Crystal  Functional  Total energy with respect to the Ima2 structure [meV/atom]
low quartz (silicon dioxide)  PBE+D2  -33.63